Computed values

single Ni atom on free-standing ML 1H-MoS2 with a pair of nearest-neighbour vacant S columns was studied in r²SCAN+rVV10 (remark: not checked against measurements), where its permeation barrier across the sheet, referenced to the landing site equals 1.45 eV.
Within LAK on r²SCAN geometries, a Ga atom (neighbours O at 1.86, 1.93, 1.96 and 2.06 Å; H at 1.76 and 2.15 Å; nearest metal Zn at 2.86 Å; 1.76 Å from the defect) at an O vacancy holding two H (charge 0; as two H on metals; the missing O was bonded to 2 In and 1 Ga; nearest metals In at 1.8 Å, Ga at 1.8 Å, In at 2.3 Å, Ga at 3.1 Å and Ga at 3.2 Å) in amorphous In-Ga-Zn oxide (In:Ga:Zn = 1:3:2) (remark: such values missed their lab check; a learned potential made the glass) is found to have a gallium-71 quadrupolar coupling C_Q of -8.1 MHz and an electric field gradient asymmetry parameter of 0.50.
Within DFT (PBEsol), hexagonal SiC [P6_3mc, #186] (4H structure, (11-22)[11-2-3] shear strain applied, other strain components free to relax) (remark: the same calculation in r2SCAN missed its lab check) is found to have an ideal shear strength (first maximum of the true stress) of 51.7 GPa.
the reaction cyclo[C(C(C)(CH3))CCC(C)CHCH]* → CH3C(C)C(CC)CHCHCC* on Ru(0001) was studied in harmonic transition-state theory on r²SCAN+rVV10//rev-vdW-DF2 (remark: the same calculation in rev-vdW-DF2 missed its lab check on barriers), where its 200 °C forward rate constant, log10(k/s⁻¹) equals 4.9, its 300 °C forward rate constant, log10(k/s⁻¹) equals 6.4, its 400 °C forward rate constant, log10(k/s⁻¹) equals 7.5 and its lg(k_rev/s⁻¹) at 300 °C equals 3.1.
An O vacancy (charge +1; the missing O was bonded to 1 In, 1 Ga and 1 Zn; nearest metals Ga at 1.7 Å, Zn at 2.1 Å, In at 2.2 Å, Zn at 2.8 Å and Zn at 3.0 Å) in InGaZnO4 (amorphous) was studied in LAK on r²SCAN geometries (remark: not checked against measurements; a learned potential made the glass; this form is never the stable one in HSE06), where its standard deviation of the full EPR spectrum due to In, Ga and H hyperfine splittings equals 72.8 mT, its standard deviation of the complete electron paramagnetic resonance line shape from hyperfine coupling to all indium, gallium and hydrogen nuclei but the single largest contributor equals 27.5 mT and its spin delocalization (participation ratio, fraction of the ~170-atom cell) equals 0.047.
near-interface oxygen vacancy in a-Al2O3/a-InGa3Zn2O8 (1.1 Å into the amorphous InGa3Zn2O8 from interface 1, total charge +2, reaction: H in the O vacancy + H on a nearby anion → the vacancy + H2) was studied in HISS + transition-state theory with a kT/h prefactor (remark: one path at one site in one model; the reactants have a lower arrangement; not checked against measurements), where its log10 kf (kf in s⁻¹, ZPE-corrected) at 125 °C equals -1.5 and its log10 kf (kf in s⁻¹, ZPE-corrected) at 400 °C equals 4.6.
Within optB88-vdW//rev-vdW-DF2, dissociation of adsorbed SiBrCl into SiCl* and Br* on Si-terminated C54 TiSi2(111) (remark: not checked against measurements) is found to have a ΔE of reaction with adsorbates at infinite separation of 0.11 eV.
Within r²SCAN-D4/SMD//B3LYP-D4, the aqueous cleavage of the Si-O bond of Si(OH)2-O in the ring Si(OH)2O(Si(OH)2O)3 (a cluster model of SiO2) by water (helped by H3PO4) (3 further explicit waters, etchant at 1 mol/L, associative path) (remark: this method missed its lab check; the change with temperature is unreliable) is found to have a base-10 logarithm of the per-bond Eyring rate in s⁻¹ at 80 °C and an etchant concentration of 1 mol L⁻¹ of 1.2 and a base-10 logarithm of the per-bond Eyring rate in s⁻¹ at 160 °C and an etchant concentration of 1 mol L⁻¹ of 3.1.
phenol adsorbed on bare Si(100), with buckled dimers (p(2×2)) (molecularly adsorbed at 0.85 per nm²) was studied in rev-vdW-DF2//r²SCAN+rVV10 (remark: the same calculation in r2SCAN+rVV10 missed its lab check), where its E_ads (negative for stable adsorption) equals -1.46 eV.
the gas-phase reaction Co(MeCp)(chd) → Co(chd) + MeCp (chd: 1,3-cyclohexadiene) was studied in PBE0-D3(BJ), where its r_min(Co–C), leaving ligand, reactant equals 2.029 Å, its maximum Co-C distance to the leaving ligand in the reactant equals 2.083 Å, its total WMBO to the leaving ligand equals 1.20, its sum of Bader atomic charges over the leaving ligand in the reactant equals -0.31 e and its electronic bond dissociation energy without fragment relaxation equals 462 kJ/mol.
an unsupported (112) nanosheet comprising 8 cationic layers of t-Hf0.5Zr0.5O2 (P42/nmc) (indexed on a 3.6 × 3.6 × 5.2 Å cell, Hf and Zr in alternate planes, with 1 × (3 O replaced by 2 N) on each face per 37 Å² cell) was studied in r²SCAN+rVV10 (remark: not checked against measurements; it may have no barrier to the lower form; only metastable), where its mean cation–anion bond length in cation layer 7 (numbered from the higher-vacuum-level side) equals 2.153 Å and its mean cation–anion bond length in cation layer 8 (numbered from the higher-vacuum-level side) equals 2.067 Å.
Within r2SCAN meta-GGA, an O atom (bonded to 3 Ga; to 4 Ga without the defect; 3.96 Å from the defect) at an O vacancy holding one H (charge -1; as H on metal; the missing O was bonded to 3 Ga; nearest metals Ga at 1.1 Å, Ga at 1.6 Å, Ga at 2.5 Å, Ga at 3.1 Å and Ga at 3.4 Å) in amorphous Ga2O3 (remark: not checked against measurements; a learned potential made the glass; metals trap two of the electrons, and in HSE06 such forms are almost never as stable as charge +1; without the cell's charged background, about 0.2 eV higher per unit of positive charge; with the core hole its sign may differ) is found to have an initial-state O 1s binding energy relative to the average for oxygen in the defect-free film of -0.58 eV and an initial-state O 1s core-level binding energy shift relative to the same atom in the defect-free structure of -0.15 eV.
a free-standing (110) film of 4 cation layers cut from tetragonal (P42/nmc) ZrO2 (indexed on a 3.6 × 3.6 × 5.2 Å cell, bare, held to its symmetry) was studied in r²SCAN+rVV10 (remark: not checked against measurements; keeps its phase only while its symmetry is held), where its average bond length in cation layer 1 from the surface (averaged over both surfaces) equals 2.090 Å and its average bond length in cation layer 2 from the surface (averaged over both surfaces) equals 2.148 Å.
Within r2SCAN meta-GGA, a Zn atom (neighbours O at 1.92, 1.93 and 1.97 Å; nearest metal Zn at 2.61 Å; 1.98 Å from the defect) at an O vacancy (charge +1; the missing O was bonded to 1 In, 1 Ga and 2 Zn; nearest metals Zn at 1.7 Å, Zn at 2.0 Å, In at 2.3 Å, Ga at 2.9 Å and Ga at 3.7 Å) in amorphous In-Ga-Zn oxide (In:Ga:Zn = 1:1:2) (remark: a learned potential made the glass; this form is never the stable one in HSE06) is found to have a spin-up minus spin-down s-electron count in the atomic PAW sphere of 0.029 electrons, a p-electron spin moment of the atom within its PAW sphere of 0.041 electrons and a d-projected spin population within the atomic PAW sphere of 0.015 electrons.
Within transition-state theory on ωB97M-V//r²SCAN+rVV10, the reaction O-H* + RuCpEt(CO)2 → O-RuEt(CO)2* + CpH (RuCpEt(CO)2 = dicarbonyl(cyclopentadienyl)(ethyl)ruthenium) on amorphous SiO2 with 4.1 OH/nm² (cell footprint 1.45 nm², gas pressure set to 10 Pa) (remark: r2SCAN+rVV10 missed its lab check on sticking probabilities; one patch of a glass that a learned potential made; the adsorbed and transition states count from slightly different forms of the surface; the reference surface relaxed to a lower form; the slab has a lower form; with estimated vibrations) is found to have a lg(r_net / s⁻¹) per site, competing pathways excluded, T = 150 °C of -12.8, a lg(r_net / s⁻¹) per site, competing pathways excluded, T = 250 °C of -10.1, a lg(r_net / s⁻¹) per site, competing pathways excluded, T = 350 °C of -8.2 and a lg(r_net / s⁻¹) per site, competing pathways excluded, T = 450 °C of -6.9.
Within rev-vdW-DF2 on r²SCAN+rVV10 geometries, the reaction Si-H + H2O → Si-OH + H2 of one molecule with one Si-H bond in silicon-rich a-SiN:H ([H] = 13 at.%, cell composition Si52N56H16) (at one 1.49 Å bond picked as typical, with the attacked Si bonded to 1 H, 1 N and 2 Si, and the leaving H to 1 Si) (remark: barely checked against measurements; the glass is a bond-switching model; probably about 0.2 eV too low, to judge by coupled cluster on molecules) is found to have a relative TS energy ΔETS (w.r.t. the gas-phase reactant and guest-free glass) of 1.62 eV and an energy barrier relative to the most stable pre-reaction complex at the bond of 2.30 eV.
interstitial Tl in amorphous Pd78Cu6Si16 (seeded in the largest open-volume sites and relaxed, site-averaged) was studied in PBEsol on r²SCAN geometries (remark: the same calculation in r2SCAN missed its lab check; a learned potential made the glass; single hops understate the barrier to diffusion), where its energy barrier of the most facile single hop equals 1.00 eV.
Sn-for-P substitution in suspended monolayer black phosphorus was studied in HSE06 hybrid DFT (remark: depends on the cell's size; such values missed their lab check), where its acceptor ionization energy (0/-1) equals 0.74 eV, its (0/-1) thermodynamic transition level below the conduction band edge equals 0.86 eV and its ε(0/-1) vs. vacuum equals -4.72 eV.
An O atom (in HMoO3; bonded to H and Mo) of the adsorbed product of the step O-MoO2Cl* + H2O → O-MoO2(OH)* + HCl (earlier: MoO2Cl2 binds at O-H and loses Cl as HCl) on hydroxyl-covered monoclinic HfO2(-111) with OH densities of 2.3 nm⁻² (terminal) and 2.3 nm⁻² (bridging) (coverage = 0.76/nm2) was studied in r²SCAN on r²SCAN+rVV10 geometries (remark: the product may have lower forms), where its ground-state Bader charge of O equals -1.15 e, its Q_Bader of O (final state, incl. core-hole charge) equals -0.72 e and its number of electrons gained by the adsorbate on core-hole formation from Bader analysis, which overestimates the charge transfer equals 0.34.
Within RPBE//rev-vdW-DF2, the surface reaction Al(CH3CH(CH2)CH3)2Cl(ads) → Al(CH3CH(CH2)CH3)2(ads) + Cl(ads) on Al3Sc(111) with mixed Al/Sc termination (remark: no saddle, as the path falls straight to the products) is found to have a ΔE_max of the proposed path vs. adsorbed reactant of 0.23 eV and an E_max(proposed path) − E(gas-phase reactant) of -0.06 eV.
The reaction GeH4(g) → GeH3* + H* (dissociative adsorption) at the two atoms of one dimer (bare Si and bare Si) on clean Si(001)-2×1, with one Ge atom just under the site (2.36 nm² cell) was studied in transition-state theory on r²SCAN+rVV10 (remark: this method missed its lab check on barriers), where its base-10 logarithm of the rate constant (s⁻¹) at 800 °C, with the adsorbed state as the initial state equals 10.7 and its base-10 logarithm of the rate constant (s⁻¹) at 1000 °C, with the adsorbed state as the initial state equals 10.9.
Within r2SCAN meta-GGA, Al migration by the vacancy mechanism in NiAl [Pm-3m] (self-diffusion) is found to have a defect relaxation volume in the ground state of -6.5 Å³ and a defect relaxation volume in the saddle-point configuration of -0.2 Å³.
Within r2SCAN meta-GGA, Sn at the Σ3 (112)[1-10] symmetric tilt grain boundary in bcc Mo (substituting for Mo 1.4 Å from the boundary plane, one solute atom per 0.73 nm²) (remark: this method missed its lab check) is found to have an energy of the segregated solute minus that of the solute on a substitutional site in bulk Mo of -0.24 eV.
Within B2GP-PLYP-D3(BJ)//ωB97X-D3(BJ), the dissociation of FeCl2(CO)2 into FeCl(CO)2 and Cl in the gas phase (remark: not checked against measurements; a ground state's spin is unsure; spin-contaminated) is found to have a BDE at 0 K of 3.39 eV.